First-principles data

Within r²SCAN, Sr2GaRuO6 (I4/m, No. 87) is found to have a magnetization M of 0.00 μ_B/atom. CoGaSb2 (P212121, No. 19) was studied in r2SCAN+rVV10, where its average volume per atom equals 21.5 Å³/atom. Ba3Zn3Bi4 (P63mc) was studied in r²SCAN, where its average volume per atom equals 35.2 Å³/atom. Within r2SCAN+rVV10, LaTiAs2 (Pnma) is found to have a formation enthalpy of -1.36 eV atom⁻¹. Within r2SCAN+rVV10, AlSn3Sb3 (P3m1, No. 156) is found to have a density of 6.10 g/cm^3, an E_compound − E_competing phases of 17 meV atom⁻¹, a cohesive energy of the solid of 3.28 eV atom⁻¹ and a density of states at the Fermi level of 0.27 per eV per atom. Within r2SCAN+U, Al2Mo4O9 (C2/m, No. 12) is found to have a density of 5.48 g/cm^3 and an E_compound − E_competing phases of 51 meV atom⁻¹. Within r2SCAN+rVV10, YMoSbO7 (R-3, No. 148) is found to have a density of 4.72 g/cm^3, an E_compound − E_competing phases of 87 meV atom⁻¹ and a cohesive energy of the solid of 5.68 eV atom⁻¹. Within r2SCAN+rVV10, Sc2Te2S (C2/c, No. 15) is found to have an average volume per atom of 26.7 Å³/atom. Hf4S5 (Cm, No. 8) was studied in r2SCAN+rVV10, where its theoretical Eg equals 0.00 eV. Within a fit to the RPA's screening (on r2SCAN's bands), alpha-PbO2-type GeO2 is found to have a range-separation parameter μ of 1.53 Å⁻¹. VWCu2 (P21/m, No. 11) (without spin polarization) was studied in r²SCAN, where its average volume per atom equals 13.1 Å³/atom. Within r²SCAN, the (010) surface of Nb7O8 (Cmmm) is found to have a surface energy σ of 0.62 J/m^2. VO2 (C2/c) was studied in r²SCAN, where its density equals 3.88 g/cm^3, its E_compound − E_competing phases equals 37 meV atom⁻¹ and its cohesive energy of the solid equals 6.05 eV atom⁻¹. As measured, VO2 (P21/c) has a cohesive energy of 5.96 eV per atom (heats of formation). As measured, VO2 (monoclinic, P21/c) has a density of 4.65 g/cm³ (X-ray density). ZrTiO3 (Pca21, No. 29) was studied in r2SCAN+U, where its density equals 5.24 g/cm^3 and its E_compound − E_competing phases equals 64 meV atom⁻¹. The (2-1-12) surface plane of Mn3CrTe6 (P-31c, No. 163) was studied in r²SCAN, where its surface energy σ equals 0.33 J/m^2. BaTiP2 (P4/nmm, No. 129) was studied in r²SCAN, where its average volume per atom equals 25.6 Å³/atom. Within r²SCAN, MgMn3Ni4Sb4 (P-43m) is found to have a bulk modulus K of 105 GPa. AuCr2SbO4 (P21/c, No. 14) was studied in r2SCAN+U+rVV10, where its theoretical Eg equals 0.00 eV. ZnGeSb2 (P-4m2, No. 115) was studied in r²SCAN, where its shear modulus μ equals 30 GPa and its E-modulus equals 75 GPa. The (010) surface plane of HgBeTe2 (Pna21, No. 33) was studied in r2SCAN+rVV10, where its surface energy σ equals 0.35 J/m^2. Within r²SCAN, PdGa2O5 (Pnnm, No. 58) is found to have a formation enthalpy of -1.40 eV atom⁻¹. Within r²SCAN, Sr2LaAlO5 (Pbcm) is found to have an average volume per atom of 14.4 Å³/atom. ScIn3N4 (P63mc, No. 186) was studied in r²SCAN, where its formation enthalpy equals -0.54 eV atom⁻¹. Within r²SCAN, the (10-10) surface plane of Cr2Ru3Al (P-3m1, No. 164) is found to have a surface energy σ of 2.70 J/m^2. K4Sr8Nb5V7O36 (I-4m2, No. 119) was studied in r²SCAN, where its density equals 5.16 g/cm^3, its E_compound − E_competing phases equals 21 meV atom⁻¹ and its cohesive energy of the solid equals 6.04 eV atom⁻¹. Cs5InTe4 (I222, No. 23) was studied in r2SCAN+rVV10, where its bulk modulus K equals 9 GPa. HfTa2Co9 (P-3m1, No. 164) was studied in r²SCAN, where its density equals 12.24 g/cm^3, its E_compound − E_competing phases equals 82 meV atom⁻¹, its cohesive energy of the solid equals 5.47 eV atom⁻¹ and its density of states at the Fermi level equals 0.85 per eV per atom. CaSi2B2O8 (P-1) was studied in diffusion Monte Carlo on cohesion (with LDA's fixed nodes), where its DMC atomization energy per atom equals 6.40 eV atom⁻¹. Within r²SCAN, K2LiAs3O9 (Pn-3, No. 201) is found to have a formation enthalpy of -1.58 eV atom⁻¹. Within r²SCAN, MnSc2N3 (C2/m) is found to have a magnetization M of 0.00 μ_B/atom. BaCoInO4 (P21/m) was studied in r2SCAN+U, where its formation enthalpy equals -1.98 eV atom⁻¹. NaRuO3 (R-3c) was studied in r²SCAN, where its magnetization M equals 0.00 μ_B/atom.